A neutral Sc atom on Ga's site in Ga-adatom-stabilized clean GaN(000$\bar{1}$)-(2×2) surface (A = 1.05 nm² per surface cell) was studied in r2SCAN+rVV10, where its Bader charge of the Sc atom (in an adatom's place) equals 1.83 e, its Bader charge of the Sc atom (in the second atomic layer) equals 1.97 e, its Bader charge of the Sc atom (in the fourth atomic layer) equals 1.90 e and its Bader charge of the Sc atom (in the sixth atomic layer) equals 1.90 e.

Within r2SCAN+rVV10, a top Sc atom (originally bonded to 6 F) carrying 2 py (py = pyridine) on sixfold-coordinated site on ScF$_{3}$(100) (surface area of 1.62 nm² per cell) (remark: a state may be metastable) is found to have a Bader charge of the Sc atom of 2.25 e, a total Bader charge of the ligands of 0.23 e, an outward displacement of the Sc atom of -0.11 Å, a length of the Sc atom's shortest bond to the surface of 1.97 Å and a number of the Sc atom's remaining bonds to the surface of 5.